r2SCAN+rVV10 predicts that orthorhombic P₇Rb (Pbcm, No. 57) has a mean Bader basin volume V_Bader of Rb of 28.6 Å³ and a mean Bader basin volume V_Bader of P of 24.1 Å³. DFT (r2SCAN) predicts that rhombohedral ordered ScGa₀.₂₅Al₀.₇₅ (R-3m, No. 166) has an average volume per atom of 19.0 Å³/atom.